{"formula": "polar orthorhombic Pca21 phase of ZrO2 codoped with nitrogen on 3.12% and chlorine on 3.12% of the anion sites", "case": "stress-free, Zr32O60N2Cl2 cell", "xc": "r2SCAN+rVV10", "CN_eff(Cl)": 3.1, "mean bond length at Cl sites [Å]": 2.506}